Computed values

monolayer H-MoTe2 on a polar monolayer of CuGaP2Se6, √3×√3 on 1×1 cells, rotated by 30°, the polar layer strained to fit, the polar layer's dipole away from H-MoTe2, which lies on its side without the Cu
functional: optB86b-vdW
remark: not checked against measurements; the polarity is only the starting one, as the polar layer doesn't keep both
step in the planar-averaged electrostatic potential, upper vacuum minus lower: -0.046 V

van der Waals heterostructure of monolayer HfSe₂ on polar monolayer In₂S₃ (α-In₂Se₃ structure), (1×1)/(1×1) cell, lattice mismatch taken up by the polar layer, its dipole and fourfold-coordinated side facing HfSe₂
functional: rev-vdW-DF2
remark: not checked against measurements
step in the planar-averaged electrostatic potential, upper vacuum minus lower: 1.484 V